Formula; Space group; System; Theory; Remark; Relaxation volume at charge +1, Fermi level at the top of the valence band [Å³]; Ω_rel for q = +1 with EF at the conduction-band minimum [Å³]; (dE_f/dε_∥)_min over orientations, (001) biaxial strain, tension positive, q = +1, EF = E_VBM [meV/%]; max. slope of formation energy vs. (001) biaxial tensile strain across orientational variants of the defect, q = +1, EF = VBM [meV/%]; Lowest slope of formation energy vs. tensile strain among defect orientations, uniaxial stress along [110], charge +1, Fermi level at the valence band maximum [meV/%]; max ∂E_form/∂ε for [110] uniaxial stress, tension positive, maximum taken over orientations, charge state q = +1, εF = VBM [meV/%]
3C-SiC; F-43m; Cr on Si's site, in its lowest form at each charge; DD-r2SCAN; not checked against measurements; 1.1; 0.8; -30; -4; -16; -2